First-principles data

Task: estimate the PW91 result for CHf2N(10-10) surface in R-3m (slab thickness = 5.5 Å) (remark: doubtful: it includes the strain energy of another functional's geometry).
Answer: surface energy σ 3.4 J m⁻²

Q: What does DFT-PBEsol give for cubic dititanium carbide(001) surface (slab thickness = 8.6 Å) (remark: doubtful: it includes the strain energy of another functional's geometry)?
A: The surface energy σ is 2.1 J m⁻².

Q: What does DFT (LDA) give for the (001) surface of CoNiSi4 in C2/m (12.9 Å film) (remark: doubtful: it includes the strain energy of another functional's geometry)?
A: The surface energy σ is 2.2 J m⁻².

Task: estimate the DFT-PBE result for the (10-10) surface of PtTe2 in P-3m1 (10.5 Å film).
Answer: surface energy σ 0.5 J m⁻²

Q: What does PET-OMat-S (machine-learned potential) give for As4LaPd4Sr(010) surface in C2/m (slab thickness = 6.5 Å)?
A: The surface energy σ is 0.8 J m⁻².

Task: estimate the DFT-PBE result for the (100) surface of LiLaTiO4 in P4/nmm (5.6 Å film).
Answer: surface energy σ 0.9 J m⁻²

Task: estimate the TPSS result for zinc-blende gallium antimonide(110) surface in F-43m (slab thickness = 8.8 Å) (remark: doubtful: it includes the strain energy of another functional's geometry).
Answer: surface energy σ 0.4 J m⁻²

Q: What does DFT-PBEsol give for CdIn(010) surface in Cmmm (slab thickness = 18.9 Å) (remark: doubtful: it includes the strain energy of another functional's geometry)?
A: The surface energy σ is 0.5 J m⁻².

Task: estimate the DFT (LDA) result for Al2GaP3(010) surface in Imm2 (slab thickness = 11.6 Å) (remark: doubtful: it includes the strain energy of another functional's geometry).
Answer: surface energy σ 1.2 J m⁻²

Q: What does EAM (force field) give for CoFeNiPt(110) surface in Pmm2 (slab thickness = 4.2 Å)?
A: The surface energy σ is 2.2 J m⁻².

Q: What does DFT-PBEsol give for a (001)-oriented surface of niningerite (magnesium sulphide) (slab thickness = 12.9 Å)?
A: The surface energy σ is 0.5 J m⁻².

Q: What does DFT-PBE give for CaHfNP(11-20) surface in R3m (slab thickness = 7.0 Å)?
A: The surface energy σ is 0.9 J m⁻².

Q: What does revPBE give for the (111) surface of LaIn3 in Pm-3m (5.4 Å film) (remark: doubtful: it includes the strain energy of another functional's geometry)?
A: The surface energy σ is 0.6 J m⁻².

Q: What does DFT-PBEsol give for Cr2Si6W(001) surface in C222 (slab thickness = 19.2 Å) (remark: doubtful)?
A: The surface energy σ is 2.1 J m⁻².

Task: estimate the LAK result for a (110)-oriented surface of aluminium tantalate (AlTaO4) in I41md (slab thickness = 4.6 Å) (remark: doubtful: it includes the strain energy of another functional's geometry).
Answer: surface energy σ 1.2 J m⁻²

Q: What does DFT-PBEsol give for anosovite-type tantalum(V) nitride(001) surface (slab thickness = 5.1 Å)?
A: The surface energy σ is 2.1 J m⁻².

Task: estimate the PET-OMat-S (machine-learned potential) result for CdMnSeTe(11-20) surface in R3m (slab thickness = 8.7 Å) (remark: not the ground state).
Answer: surface energy σ 0.2 J m⁻²

Q: What does DFT-PBE give for a (100)-oriented surface of zinc metastannate (ZnSnO3) in C2/m (slab thickness = 12.6 Å)?
A: The surface energy σ is 0.6 J m⁻².

Q: What does DFT-r2SCAN give for L12 Fe3Pt(111) surface in Pm-3m (slab thickness = 4.3 Å) (remark: doubtful: it includes the strain energy of another functional's geometry)?
A: The surface energy σ is 2.0 J m⁻².

Task: estimate the MACE-MPA-0 (machine-learned potential) result for Ni4W(001) surface in I4/m (slab thickness = 5.3 Å).
Answer: surface energy σ 3.0 J m⁻²

Task: estimate the PET-MAD-S 1.6 (machine-learned potential) result for ordered Ta0.5Nb0.5N(100) surface in Imm2 (slab thickness = 8.8 Å).
Answer: surface energy σ 3.4 J m⁻²

Q: What does PET-OMat-S (machine-learned potential) give for Bi2Th(100) surface in P4/nmm (slab thickness = 9.0 Å)?
A: The surface energy σ is 0.8 J m⁻².

Task: estimate the DFT-r2SCAN result for the (001) surface of YB12 in Fm-3m (7.5 Å film) (remark: doubtful: it includes the strain energy of another functional's geometry).
Answer: surface energy σ 4.0 J m⁻²

Task: estimate the DFT-r2SCAN result for Cu2S2Tl(101) surface in I4/mmm (slab thickness = 7.1 Å) (remark: doubtful: it includes the strain energy of another functional's geometry).
Answer: surface energy σ 0.4 J m⁻²

Task: estimate the MACE-MPA-0 (machine-learned potential) result for the (010) surface of CoNiSi2 in Pmn21 (10.3 Å film).
Answer: surface energy σ 2.2 J m⁻²

Task: estimate the PET-OMAD-S (machine-learned potential) result for AgLi2Sn(110) surface in F-43m (slab thickness = 4.7 Å).
Answer: surface energy σ 0.7 J m⁻²

Task: estimate the RPBE result for the (001) surface of ReSTe in F-43m (15.3 Å film) (remark: doubtful: it includes the strain energy of another functional's geometry).
Answer: surface energy σ 0.4 J m⁻²

Q: What does DFT-PBEsol give for ordered Hf0.5Ti0.5Si(010) surface in P21/m (slab thickness = 7.4 Å)?
A: The surface energy σ is 2.1 J m⁻².

Task: estimate the SevenNet-0 (machine-learned potential) result for the (100) surface of HgMg4Te5 in I-4 (10.2 Å film).
Answer: surface energy σ 0.4 J m⁻²

Task: estimate the PET-MAD-S 1.6 (machine-learned potential) result for beta-zirconium monosilicide(010) surface (slab thickness = 4.9 Å).
Answer: surface energy σ 2.0 J m⁻²

Task: estimate the DFT-r2SCAN result for Cd2HgS2Se(11-20) surface in P3m1 (slab thickness = 6.4 Å) (remark: doubtful: it includes the strain energy of another functional's geometry).
Answer: surface energy σ 0.4 J m⁻²

Q: What does DFT-PBEsol give for a (100)-oriented surface of zirconium dioxide (ZrO2) in P42/nmc (slab thickness = 14.3 Å) (remark: doubtful: the cells may differ in a second way, such as a distortion that only some of them made, so their differences needn't come from the stated change)?
A: The surface energy σ is 1.2 J m⁻².
Experimentally, ZrO2 (tetragonal, P42/nmc) has a mean surface energy of 0.9 J/m² (nanostructure, surface enthalpy, nanocrystalline samples, area from XRD crystallite size, oxide melt solution calorimetry).